Simulation summary

clean wurtzite ZnO(101̄0), surface Zn atom (bonded to 4 O; 0.8 Å below the surface's top heavy atom; one of 8 alike) by r²SCAN ΔSCF on r²SCAN+rVV10 geometries -> XPS chemical shift of Zn 2p3/2 from the substrate component -0.35 eV, initial-state term of ΔEB(Zn 2p3/2) relative to the substrate line -0.46 eV, final-state contribution to the Zn 2p3/2 core-level shift relative to the substrate peak 0.11 eV
bare amorphous InGaZnO4, surface Zn atom (bonded to H and 3 O; 1.6 Å below the adsorbate-free surface's top heavy atom) beside intact adsorbed SiH3(NiPr2), coverage 0.86 per nm² by PBEsol ΔSCF on r²SCAN+rVV10 geometries (remark: its lab check passed, but had no case like this; one small patch, and a learned potential made the glass; partly dissociated, with a bond stretched by over 18%; at best metastable, as a reacted form is lower; a bond of the surface opens) -> XPS chemical shift of Zn 2p3/2 from the substrate component 0.13 eV